Calculated properties

crystal; system; method; remark; ionic polarisation using formal charges [μC cm⁻²]
anatase TiO2 with 1 Ba for Ti and 2 Ta for Ti in 16 formula units; lowest arrangement found, stress-free, space group P1, the ideal anatase cell's axes a ≤ b; LDA; "not checked against measurements; the cell is polar, so this may be a frozen ferroelectric's response; includes local shifts around the defects"; 4.2
SrTiO3 (perovskite); (110) film clamped to the lattice of SrNbO3, space group Cc, pseudocubic axes a ≤ b; r2SCAN+rVV10; "not checked against measurements; the cell is polar, so this may be a frozen ferroelectric's response; omits the quantum motion that keeps real SrTiO3 non-polar"; 27.1
Ruddlesden-Popper Sr4Ti3O10; (001) film at +1% biaxial strain, space group Cmce, the ideal Ruddlesden-Popper cell's axes a ≤ b; LDA; "not checked against measurements; functionals disagree on whether it's polar; one mode may be slightly unstable"; 0.0
TiO2 in the rutile structure with Al on 1 of the Ti sites and H on 1 of the interstitial sites in 8 formula units; lowest arrangement found, (110) film at -2% biaxial strain, space group P1, the ideal rutile cell's axes a ≤ b; LDA; "not checked against measurements; the cell is polar, so this may be a frozen ferroelectric's response; undoped rutile TiO2 comes out much too soft; includes local shifts around the defects"; 11.8
rutile TiO2; (110) film clamped to the lattice of IrO2, space group Cmm2, the ideal rutile cell's axes a ≤ b; LDA; "not checked against measurements; the cell is polar, so this may be a frozen ferroelectric's response; undoped rutile TiO2 comes out much too soft"; 42.4
coherent rutile TiO2/SnO2 multilayer with periodic (100) stacking; 2 and 1 cation planes in turn, stress-free, space group Pnn2, the ideal rutile cell's axes; PBEsol; "not checked against measurements; the rutile cell can't hold a distortion that may lower it; functionals disagree on how polar it is; the cell is polar, so this may be a frozen ferroelectric's response; undoped rutile TiO2 comes out much too soft"; 16.0
Zr-substituted perovskite SrTiO3 (1 Zr on Ti sites per 4 formula units); (111) film at +2% biaxial strain, space group P1, pseudocubic axes a ≤ b ≤ c; r2SCAN+rVV10; "not checked against measurements; for one orientation of the dopants; the cell is polar, so this may be a frozen ferroelectric's response; omits the quantum motion that keeps real SrTiO3 non-polar; includes local shifts around the defects"; 16.4
Ruddlesden-Popper Sr2TiO4; (001) film clamped to the lattice of SrMoO3, space group Fmm2, the ideal Ruddlesden-Popper cell's axes a ≤ b; LDA; "not checked against measurements; functionals disagree on how polar it is; the cell is polar, so this may be a frozen ferroelectric's response; its symmetry isn't settled"; 3.0
Be-doped rutile TiO2 with 1 Be replacing Ti and 1 O vacancy per 16 formula units; lowest arrangement found, stress-free, space group P1, the ideal rutile cell's axes a ≤ b; r2SCAN+rVV10; "not checked against measurements; the rutile cell is partly reconstructed; the rutile cell can't hold a distortion that may lower it; the cell is polar, so this may be a frozen ferroelectric's response; undoped rutile TiO2 comes out much too soft; includes local shifts around the defects"; 11.6
anatase TiO2 with 2 Sc for Ti and 1 Mo for Ti in 8 formula units; lowest arrangement found, stress-free, space group Cm, the ideal anatase cell's axes a ≤ b; r2SCAN+rVV10; "not checked against measurements; the cell is polar, so this may be a frozen ferroelectric's response; includes local shifts around the defects"; 2.4
Y-doped rutile TiO2 with 2 Y replacing Ti and 1 O vacancy per 8 formula units; lowest arrangement found, (101) film clamped to the lattice of IrO2, space group P1, the ideal rutile cell's axes; LDA; "not checked against measurements; the rutile cell is partly reconstructed; the cell is polar, so this may be a frozen ferroelectric's response; undoped rutile TiO2 comes out much too soft; includes local shifts around the defects"; 30.9
rutile TiO2 with 4 Ge for Ti in 8 formula units; one quasi-random cell, stress-free, space group Cm, the ideal rutile cell's axes a ≤ b; r2SCAN+rVV10; "not checked against measurements; the cell is polar, so this may be a frozen ferroelectric's response; undoped rutile TiO2 comes out much too soft; includes local shifts around the defects"; 3.3
perovskite (SrTiO3)_4 cell with Ga occupying 1 and Ta occupying 1 of the Ti positions; lowest arrangement found, stress-free, space group P4, pseudocubic axes a ≤ b ≤ c; PBEsol; "not checked against measurements; functionals disagree on whether it's polar; the cell is polar, so this may be a frozen ferroelectric's response; omits the quantum motion that keeps real SrTiO3 non-polar; includes local shifts around the defects"; 5.5
rutile polymorph of TiO2; (101) film clamped to the lattice of SnO2, space group Pc, the ideal rutile cell's axes; LDA; "not checked against measurements; the cell is polar, so this may be a frozen ferroelectric's response; undoped rutile TiO2 comes out much too soft"; 31.7
Ba-substituted perovskite SrTiO3 (1 Ba on Sr sites per 4 formula units); (001) film at 0% biaxial strain, space group Pm, pseudocubic axes a ≤ b; r2SCAN+rVV10; "not checked against measurements; for one orientation of the dopants; the cell is polar, so this may be a frozen ferroelectric's response; omits the quantum motion that keeps real SrTiO3 non-polar; includes local shifts around the defects"; 14.0
perovskite (SrTiO3)_4 cell with Sc occupying 1 and Nb occupying 1 of the Ti positions; lowest arrangement found, stress-free, space group P1, pseudocubic axes a ≤ b ≤ c; LDA; "not checked against measurements; functionals disagree on how polar it is; the cell is polar, so this may be a frozen ferroelectric's response; omits the quantum motion that keeps real SrTiO3 non-polar; includes local shifts around the defects"; 3.6
TiO2 in the rutile structure with La on 2 of the Ti sites and H on 2 of the interstitial sites in 8 formula units; lowest arrangement found, stress-free, space group P-1, the ideal rutile cell's axes a ≤ b; LDA; "not checked against measurements; the rutile cell is probably only metastable; the rutile cell is partly reconstructed; functionals disagree on whether it's polar; undoped rutile TiO2 comes out much too soft; includes local shifts around the defects"; 0.0
Al-doped rutile TiO2 with 2 Al replacing Ti and 1 O vacancy per 16 formula units; lowest arrangement found, (101) film at -2% biaxial strain, space group P1, the ideal rutile cell's axes; LDA; "not checked against measurements; the rutile cell can't hold a distortion that may lower it; for one orientation of the dopants; the cell is polar, so this may be a frozen ferroelectric's response; undoped rutile TiO2 comes out much too soft; includes local shifts around the defects"; 7.6
(P, N) co-doped rutile TiO2 with 1 P replacing Ti and 1 N replacing O in 8 formula units; lowest arrangement found, stress-free, space group P1, the ideal rutile cell's axes a ≤ b; PBEsol; "not checked against measurements; the cell is polar, so this may be a frozen ferroelectric's response; undoped rutile TiO2 comes out much too soft; includes local shifts around the defects"; 26.4
(La, Ga) co-substituted perovskite CaTiO3 (1 La on Ca sites and 1 Ga on Ti sites per 8 formula units); one quasi-random cell, stress-free, space group P1, pseudocubic axes a ≤ b ≤ c; r2SCAN+rVV10; "not checked against measurements; the cell is polar, so this may be a frozen ferroelectric's response; includes local shifts around the defects"; 3.8
(Ga, Sb) co-doped rutile TiO2 with 1 Ga and 1 Sb on Ti sites in 8 formula units; lowest arrangement found, stress-free, space group Imm2, the ideal rutile cell's axes a ≤ b; r2SCAN+rVV10; "not checked against measurements; the cell is polar, so this may be a frozen ferroelectric's response; undoped rutile TiO2 comes out much too soft; includes local shifts around the defects"; 6.3
anatase TiO2 with 1 B for Ti and 1 interstitial H in 8 formula units; lowest arrangement found, stress-free, space group P1, the ideal anatase cell's axes a ≤ b; r2SCAN+rVV10; "not checked against measurements; the cell is polar, so this may be a frozen ferroelectric's response; includes local shifts around the defects"; 25.9
Ce-substituted perovskite SrTiO3 (1 Ce on Ti sites per 4 formula units); stress-free, space group P1, pseudocubic axes a ≤ b ≤ c; r2SCAN+rVV10; "not checked against measurements; the cell is polar, so this may be a frozen ferroelectric's response; omits the quantum motion that keeps real SrTiO3 non-polar; includes local shifts around the defects"; 21.5
KNbO3 (perovskite); (001) film at +1% biaxial strain, space group Amm2, pseudocubic axes a ≤ b; r2SCAN+rVV10; "not checked against measurements; the cell is polar, so this may be a frozen ferroelectric's response"; 27.5